{"compound": "a-InGaZnO4 model prepared by cooling at 3 K/ps", "system": "O atom (bonded to 1 In and 2 Ga; 2.65 Å from the defect) at an O vacancy holding two H (charge +2; as one H on metal and a hydroxyl; the missing O was bonded to 2 In and 1 Zn; nearest metals In at 2.1 Å, Zn at 2.1 Å, In at 2.2 Å, Ga at 2.9 Å and Zn at 3.4 Å)", "method": "r2SCAN meta-GGA", "remark": "not checked against measurements; a learned potential made the glass; without the cell's charged background, about 0.2 eV higher per unit of positive charge; with the core hole its sign may differ", "ΔEB(O 1s, initial state) with respect to the pristine-film O average [eV]": 0.15, "initial-state oxygen 1s core-electron binding energy minus that of the same atom without the defect [eV]": 0.23}